Computed values

According to r2SCAN+U, CuFO3Sb (P-1, No. 2) has an O 2p orbital occupancy per atom of 5.1, a VBM-referenced center of mass of the occupied O 2p partial DOS of -2.85 eV, a F 2p orbital occupancy per atom of 5.6 and a VBM-referenced center of mass of the occupied F 2p partial DOS of -4.33 eV.
At the r2SCAN+U+rVV10 level, AgCl8Cu2Pu (P-1, No. 2) shows an Ag 4d orbital occupancy per atom of 9.8, a VBM-referenced center of mass of the occupied Ag 4d partial DOS of -2.14 eV, a Cu 3d orbital occupancy per atom of 9.6, a VBM-referenced center of mass of the occupied Cu 3d partial DOS of -2.37 eV, a Pu 6d orbital occupancy per atom of 2.2 and a Pu 5f orbital occupancy per atom of 4.9.
At the r²SCAN level, BaIn4Pt (Pmma, No. 51) shows an In 5p orbital occupancy per atom of 2.1 and an occupied In 5p band center relative to the Fermi level of -3.25 eV.
At the r²SCAN level, CEr2N2O2 (P-3m1, No. 164) shows an Er 5d orbital occupancy per atom of 1.2, a VBM-referenced center of mass of the occupied Er 5d partial DOS of -3.01 eV, a C 2p orbital occupancy per atom of 1.9, a VBM-referenced center of mass of the occupied C 2p partial DOS of -4.59 eV, an O 2p orbital occupancy per atom of 4.9 and a VBM-referenced center of mass of the occupied O 2p partial DOS of -2.20 eV.
According to r²SCAN, AgBi4F13 (I-4, No. 82) has a F 2p orbital occupancy per atom of 5.6 and a VBM-referenced center of mass of the occupied F 2p partial DOS of -3.61 eV.
According to r²SCAN, Sr2Ca2Ga3 (C2/m) has a Ga 4s orbital occupancy per atom of 1.6, an occupied Ga 4s band center relative to the Fermi level of -5.76 eV, a Ga 4p orbital occupancy per atom of 2.9 and an occupied Ga 4p band center relative to the Fermi level of -1.27 eV.
At the r2SCAN+rVV10 level, CuK5O2Se (P4/mmm, No. 123) shows a K 3p orbital occupancy per atom of 5.9, a VBM-referenced center of mass of the occupied K 3p partial DOS of -14.11 eV, a Cu 3d orbital occupancy per atom of 9.5, a VBM-referenced center of mass of the occupied Cu 3d partial DOS of -1.84 eV, an O 2p orbital occupancy per atom of 5.3 and a VBM-referenced center of mass of the occupied O 2p partial DOS of -2.25 eV.
At the r2SCAN+U+rVV10 level, I4MnNi (R-3m, No. 166) shows a Ni 3d orbital occupancy per atom of 8.4, a VBM-referenced center of mass of the occupied Ni 3d partial DOS of -3.99 eV, a Mn 3d orbital occupancy per atom of 5.2, a VBM-referenced center of mass of the occupied Mn 3d partial DOS of -4.04 eV, an I 5p orbital occupancy per atom of 5.4 and a VBM-referenced center of mass of the occupied I 5p partial DOS of -2.25 eV.
According to r²SCAN, MgPRh2 (Pnma, No. 62) has a Rh 4d orbital occupancy per atom of 8.4, an occupied Rh 4d band center relative to the Fermi level of -2.92 eV, a P 3p orbital occupancy per atom of 3.7 and an occupied P 3p band center relative to the Fermi level of -5.59 eV.
At the r²SCAN level, Y4Se7 (P-42m) shows an Y 4d orbital occupancy per atom of 1.8, a Se 4p orbital occupancy per atom of 4.6 and an occupied Se 4p band center relative to the Fermi level of -3.60 eV.
At the r²SCAN level, Ga4Ni3 (Ia-3d, No. 230) shows a Ni 3d orbital occupancy per atom of 8.9, an occupied Ni 3d band center relative to the Fermi level of -2.36 eV, a Ga 4s orbital occupancy per atom of 1.1, an occupied Ga 4s band center relative to the Fermi level of -7.57 eV, a Ga 4p orbital occupancy per atom of 2.3 and an occupied Ga 4p band center relative to the Fermi level of -4.53 eV.
According to r2SCAN+rVV10, C13H17Cl2N5O2Pt (P-1, No. 2) has a Pt 5d orbital occupancy per atom of 8.4, a VBM-referenced center of mass of the occupied Pt 5d partial DOS of -2.76 eV, a C 2p orbital occupancy per atom of 2.7, a VBM-referenced center of mass of the occupied C 2p partial DOS of -5.80 eV, an O 2p orbital occupancy per atom of 4.5 and a VBM-referenced center of mass of the occupied O 2p partial DOS of -4.50 eV.